| Crystal | Symmetry | Case | Functional | Remark | Result | lab value |
|---|---|---|---|---|---|---|
| LaB3O6 | C2/c | - | DFT-HSE06 | - | lattice contribution to the a-axis thermal conductivity at 300 K (HSE06 + BTE) 6.26 W m-1 K-1; phononic thermal conductivity κ_ph parallel to the crystallographic b axis at 300 K from the BTE at the HSE06 level 2.95 W m-1 K-1; BTE-predicted c-direction phonon thermal conductivity κ_ph at 300 K in HSE06 2.83 W m-1 K-1; cutoff MFP giving half of the total lattice thermal conductivity at 300 K by the BTE with the HSE06 hybrid functional 7.9 nm; average lattice thermal conductivity without isotope scattering at 300 K from the Boltzmann transport equation using HSE06 5.11 W m-1 K-1; relative contribution of four-phonon processes to the scattering of heat-carrying modes at 300 K, from the Boltzmann transport equation with HSE06 13.1 % | - |
| tetragonal CsSe4Tb | #125 | - | DFT-r2SCAN | - | cell volume per atom 29.9 Å³/atom | - |
| CuNiSbS3 | P212121 | - | Boltzmann equation in r²SCAN | - | relative coherence contribution to the lattice thermal conductivity at 300 K (BTE, r2SCAN) 5.16 %; κ_ph anisotropy ratio (max/min, 300 K, r2SCAN-BTE) 1.76; smallest eigenvalue of the κ_L tensor at 300 K (r2SCAN-BTE) 2.19 W m-1 K-1; mean phonon Γ/ω at 300 K (r2SCAN BTE) 1.84 %; average κ_L (r2SCAN, 300 K) 2.79 W m-1 K-1 | - |
| antiperovskite Mn3PdN | Pm-3m | - | DFT-r2SCAN | - | rigidity modulus 77 GPa; Young's modulus (Y) 194 GPa | - |
| monoclinic O3W | #14 | - | DFT-HSE06 | - | theoretical E_g 3.21 eV | O3W (monoclinic, P21/c): band gap 2.8 eV |
| tetragonal Pd4Sb2Sr | #136 | - | DFT-r2SCAN | - | rigidity modulus 35 GPa; Young's modulus (Y) 94 GPa | - |
| Ti4AlC3 | P63/mmc | - | r²SCAN, harmonic | - | maximum phonon wavenumber at the r2SCAN level 725 cm^-1; softest cell-doubling zone-boundary phonon in r2SCAN (imaginary frequencies given as negative) 39 cm^-1; ω_upper/ω_lower of the lowest phonon gap (r2SCAN, 1 if none) 1.03; harmonic vibrational heat capacity per unit volume at 298 K calculated with r2SCAN 2.492 MJ/(m³·K) | - |
| NiV2O6 | P42/mnm | (111) surface | r²SCAN+U | perhaps lowered by a distortion | surface energy 0.51 J/m^2 | - |
| monoclinic Ge3Mg2O8 | #12 | - | DFT-HSE06 | - | ΔH_f -2.06 eV/atom | - |
| orthorhombic Pb2Pd3Sb | #36 | - | the Boltzmann equation for a metal (r²SCAN, scaled by Ziman's formula, with PBEsol's spin-orbit correction) | - | phonon-limited resistivity at 77 K from the Ziman formula (r2SCAN, including any spin-orbit correction) 10.22 μΩ cm | - |
| InO4V-III | - | temperature: 300, mass of: In, mass: 50.9 | Boltzmann equation in r²SCAN, with In's mass set to 50.9 | - | directionally averaged κ_L at 300 K from the r2SCAN phonon BTE with one element's mass altered 13.31 W m-1 K-1; largest eigenvalue of κ_lat (r2SCAN, phonon BTE, T = 300 K, one element's mass altered) 16.24 W m-1 K-1; lattice thermal conductivity along the least conductive direction at 300 K (BTE, r2SCAN, one element's atomic mass modified) 10.74 W m-1 K-1; κ_lat anisotropy ratio (max/min) at 300 K from the r2SCAN phonon BTE with mass substitution on a single element 1.51; mean phonon thermal conductivity of the isotopically pure crystal at 300 K from the Boltzmann transport equation in r2SCAN, with the mass of one element altered 13.33 W m-1 K-1; mean relative phonon linewidth at 300 K (BTE, r2SCAN, one element's mass changed) 1.39 % | - |
| tetragonal Cu2FeSnTe4 | #121 | temperature: 300 | Boltzmann equation in the hybrid HSE06 | - | average fractional linewidth Γ/ω at T = 300 K from the HSE06 phonon BTE 1.32 % | - |
| monoclinic CdLiSe3Tl | #8 | - | r²SCAN+rVV10 | - | cell volume per atom 27.3 Å³/atom | - |
| monoclinic KPb4Se5 | #12 | - | r²SCAN, from the Fermi surface | - | mean intraband plasma frequency 1.72 eV | - |
| WMoC2 | Pmm2 | (010) surface | DFT-r2SCAN | - | surface energy 3.79 J/m^2 | - |
| hexagonal Ga3Hf3Nb2 | #193 | - | DFT-r2SCAN | - | ΔH_f -0.54 eV/atom | - |